First-principles data

## reaction AlH2(EtCp)* → AlH(EtCp)* + H* on Al-terminated RuAl(100)
optB88-vdW//rev-vdW-DF2 results
remark: the same calculation in rev-vdW-DF2 missed its lab check
ETS − EIS, with the adsorbed reactant as initial state: 0.92 eV
transition-state energy relative to the gas-phase reactant: -1.74 eV

## CH3C(CH)(CH3)NH2* → CH3C(C)(CH3)NH2* + H* on Ir(111)
r2SCAN+rVV10//rev-vdW-DF2 results
remark: the same calculation in rev-vdW-DF2 missed its lab check
ETS − EIS, with the adsorbed reactant as initial state: 0.44 eV

## the reaction cyclo[C(CH3)CH2CH2CHCH]* → MeCpH* + H* on Si-terminated PtSi(011) (axes b < a < c), MeCpH: 1-methylcyclopentadiene
RPBE//rev-vdW-DF2 results
ETS − EIS, with the adsorbed reactant as initial state: 0.99 eV

## surface reaction SiH4* → SiH3* + H* over Rh(111) in the presence of 1.3 adsorbed acac groups per nm², 1.57 nm² cell, acac: acetylacetonate
optB88-vdW//rev-vdW-DF2 results
remark: the same calculation in rev-vdW-DF2 missed its lab check on clean surfaces' barriers; it may split as it lands; the path may rise further; only an estimate, as no saddle converged; further bonds break past the saddle
ETS − EIS, with the adsorbed reactant as initial state: 0.00 eV

## splitting of chemisorbed SiH2Cl into adsorbed SiHCl and a hydrogen adatom on Si-terminated CoSi2(111)
rev-vdW-DF2 results
remark: this method missed its lab check
ETS − EIS, with the adsorbed reactant as initial state: 0.20 eV

## the reaction AlH* → Al* + H* on Al-terminated Al3Ta(110)
r2SCAN+rVV10//rev-vdW-DF2 results
remark: the same calculation in rev-vdW-DF2 missed its lab check
ETS − EIS, with the adsorbed reactant as initial state: 0.06 eV

## dissociation of adsorbed CCCHCCF2 into CCCHCCF* and F* on Al-terminated θ-CuAl2(001)
r2SCAN+rVV10//rev-vdW-DF2 results
remark: the same calculation in rev-vdW-DF2 missed its lab check
ETS − EIS, with the adsorbed reactant as initial state: 0.33 eV

## surface reaction COOH_ads → CO_ads + OH_ads over Ru(0001)
optB88-vdW//rev-vdW-DF2 results
remark: the same calculation in rev-vdW-DF2 missed its lab check
ETS − EIS, with the adsorbed reactant as initial state: 0.40 eV